1. rhombohedral Al₂O₃(011̄2)/rhombohedral SrCN₂(112̄0) heterojunction, lattice match 2: r²SCAN+rVV10 with HSE06 band edges hole barrier from Al₂O₃ into SrCN₂ -1.31 eV, electron barrier from SrCN₂ into Al₂O₃ 2.48 eV
2. cubic NaBr(100)/antiferroelectric PbZrO₃(001) heterojunction: r²SCAN+rVV10 with HSE06 band edges hole barrier from NaBr into PbZrO₃ -0.101 eV, electron barrier from PbZrO₃ into NaBr 1.70 eV
3. hexagonal MoSe₂(0001)/benitoite-type BaTiSi₃O₉(0001) heterojunction: r²SCAN+rVV10 with HSE06 band edges hole barrier from MoSe₂ into BaTiSi₃O₉ 2.54 eV, electron barrier from BaTiSi₃O₉ into MoSe₂ -1.13 eV
4. cubic LiCl(100)/tetragonal AgGaS₂(103) heterojunction: r²SCAN+rVV10 with HSE06 band edges hole barrier from LiCl into AgGaS₂ -1.71 eV, electron barrier from AgGaS₂ into LiCl 3.92 eV
5. B1 LiF(100)/tetragonal Rb₂CaH₄(001) heterojunction: r²SCAN+rVV10 with HSE06 band edges hole barrier from LiF into Rb₂CaH₄ -4.21 eV, electron barrier from Rb₂CaH₄ into LiF 3.21 eV
6. Fm-3m Li3Sb(100) on I4/mmm Ca4Sb2O(001): r²SCAN+rVV10 with HSE06 band edges hole barrier from Li₃Sb into Ca₄Sb₂O 1.62 eV, electron barrier from Ca₄Sb₂O into Li₃Sb 1.28 eV
7. cuprite Cu₂O(110)/SiC(110) [F4̄3m] heterojunction: r²SCAN+rVV10 with HSE06 band edges hole barrier from Cu₂O into SiC 0.665 eV, electron barrier from SiC into Cu₂O 0.393 eV
8. tetragonal SnO₂(100)/orthorhombic K₂S₃(110) heterojunction: r²SCAN+rVV10 with HSE06 band edges hole barrier from SnO₂ into K₂S₃ -2.90 eV, electron barrier from K₂S₃ into SnO₂ -2.42 eV
9. tetragonal TmOI(001)/cubic ZnAl₂O₄(100) heterojunction: r²SCAN+rVV10 with HSE06 band edges (remark: 4f levels left out) hole barrier from TmOI into ZnAl₂O₄ 2.09 eV, electron barrier from ZnAl₂O₄ into TmOI 0.0591 eV
10. Fm-3m NaF(100) on F-43m ErNiSb(100): r²SCAN+rVV10 with HSE06 band edges (remark: 4f levels left out) hole barrier from NaF into ErNiSb -6.99 eV, electron barrier from ErNiSb into NaF 1.45 eV
11. cubic NaBr(100)/trigonal La₂O₂S(0001) heterojunction: r²SCAN+rVV10 with HSE06 band edges hole barrier from NaBr into La₂O₂S -1.11 eV, electron barrier from La₂O₂S into NaBr 0.145 eV
12. Nowotny–Juza LiZnP(110)/orthorhombic Sb₂S₃(100) heterojunction: r²SCAN+rVV10 with HSE06 band edges hole barrier from LiZnP into Sb₂S₃ 1.29 eV, electron barrier from Sb₂S₃ into LiZnP 1.35 eV
13. cubic BaSnO₃(110)/tetragonal Ba₂CaWO₆(112) heterojunction, lattice match 3: r²SCAN+rVV10 with HSE06 band edges hole barrier from BaSnO₃ into Ba₂CaWO₆ 0.0879 eV, electron barrier from Ba₂CaWO₆ into BaSnO₃ -1.57 eV
14. anti-K2NiF4-type Ca₄Bi₂O(001)/tetragonal Ca₄Sb₂O(001) heterojunction: r²SCAN+rVV10 with HSE06 band edges hole barrier from Ca₄Bi₂O into Ca₄Sb₂O 0.638 eV, electron barrier from Ca₄Sb₂O into Ca₄Bi₂O 0.197 eV
15. cubic PbF₂(110)/tetragonal ZnSnAs₂(110) heterojunction: r²SCAN+rVV10 with HSE06 band edges hole barrier from PbF₂ into ZnSnAs₂ -3.19 eV, electron barrier from ZnSnAs₂ into PbF₂ 1.59 eV
16. P-3m1 MgCl2(0001) on C2/c ZnSiO3(110): r²SCAN+rVV10 with HSE06 band edges hole barrier from MgCl₂ into ZnSiO₃ -0.0262 eV, electron barrier from ZnSiO₃ into MgCl₂ 1.43 eV
17. cubic NaF(100)/Nowotny–Juza LiZnN(100) heterojunction: r²SCAN+rVV10 with HSE06 band edges hole barrier from NaF into LiZnN -5.31 eV, electron barrier from LiZnN into NaF 1.62 eV
18. rhombohedral AlF₃(101̄1)/SiO₂(101) [P4₁2₁2] heterojunction, lattice match 4: r²SCAN+rVV10 with HSE06 band edges hole barrier from AlF₃ into SiO₂ -2.79 eV, electron barrier from SiO₂ into AlF₃ 0.399 eV
19. B1 LiH(100)/monoclinic Al₂O₃(100) heterojunction: r²SCAN+rVV10 with HSE06 band edges hole barrier from LiH into Al₂O₃ 1.97 eV, electron barrier from Al₂O₃ into LiH -0.704 eV
20. Fm-3m ZrO2(110) on Pa-3 MgSe2(110): r²SCAN+rVV10 with HSE06 band edges hole barrier from ZrO₂ into MgSe₂ -2.44 eV, electron barrier from MgSe₂ into ZrO₂ -0.115 eV
21. monoclinic As₂Te₃(001)/orthorhombic Cu₃AsS₄(010) heterojunction: r²SCAN+rVV10 with HSE06 band edges hole barrier from As₂Te₃ into Cu₃AsS₄ 0.514 eV, electron barrier from Cu₃AsS₄ into As₂Te₃ 0.209 eV
22. B1 LiF(100)/orthorhombic RbO(001) heterojunction, lattice match 4: r²SCAN+rVV10 with HSE06 band edges hole barrier from LiF into RbO -7.67 eV, electron barrier from RbO into LiF 0.679 eV
23. cubic PbS(100)/tetragonal SnO(001) heterojunction: r²SCAN+rVV10 with HSE06 band edges hole barrier from PbS into SnO 0.00657 eV, electron barrier from SnO into PbS 0.208 eV
24. cubic InSb(110)/wurtz-stannite AgCd₂GaS₄(100) heterojunction: r²SCAN+rVV10 with HSE06 band edges hole barrier from InSb into AgCd₂GaS₄ 1.59 eV, electron barrier from AgCd₂GaS₄ into InSb -0.549 eV